Calculated properties

gas-phase ligand exchange MoHCp(CO)3 + AlCl3 → MoHCl(CO)3 + AlCpCl2; ωB97X-D3(BJ); r(Mo–Cl) for the bond formed in the first product: 2.29 angstrom; Mayer bond order between the newly bonded Mo and Cl atoms in the first product: 0.92; partial atomic charge (Hirshfeld) on Mo in product 1: 0.42 e; length of the newly formed Al–C bond in the second product: 2.19 angstrom; Mayer's bond order for the new aluminum-carbon bond in the second-listed product: 2.18; net charge on Al in the second product from Hirshfeld population analysis: 0.46 e
gas-phase formation of MoOBrCl3 and HCl from MoOCl4 and HBr by protonolysis; ωB97X-D3(BJ); r(Mo–Cl) of the reacting bond in the first reactant: 2.27 angstrom; Mayer bond order of the reacting Mo-Cl bond in the first reactant: 1.09; first reactant's Hirshfeld charge on molybdenum: 0.82 e; separation between the H and Br atoms of the second reactant's reacting bond: 1.42 angstrom; second-reactant Mayer bond order for the H–Br bond that undergoes reaction: 0.99
intermediate complex in the gas-phase protolytic reaction between MoO(NH2)2Cl2 and NH3 forming MoO(NH2)3Cl and HCl, singlet PES, new Mo–N bond alongside the initial H–N bond, without any other reacting bonds; ωB97X-D3(BJ); molybdenum–chlorine distance for the bond that the reaction cleaves: 3.77 angstrom; Mayer bond order of the reaction's scissile Mo–Cl bond: 0.08; hydrogen–nitrogen distance for the bond that the reaction cleaves: 1.04 angstrom; Mayer bond order of the reaction's scissile H–N bond: 0.90; d(Mo–N) for the bond formed by the reaction: 2.37 angstrom; bond order (Mayer) of the Mo–N bond formed on going from reactants to products: 0.46
product adduct in the gas-phase ligand-exchange reaction of Mo(CH3)3Cl2 with Al(CH3)3 to give Mo(CH3)4Cl and Al(CH3)2Cl, spin multiplicity 2; ωB97X-D3(BJ); molybdenum–chlorine distance for the bond that the reaction cleaves: 2.55 angstrom; Mayer bond order of the reaction's scissile Mo–Cl bond: 0.57; aluminum–carbon distance for the bond that the reaction cleaves: 3.81 angstrom; Mayer bond order of the reaction's scissile Al–C bond: 0.00; d(Mo–C) for the bond formed by the reaction: 2.10 angstrom; bond order (Mayer) of the Mo–C bond formed on going from reactants to products: 1.13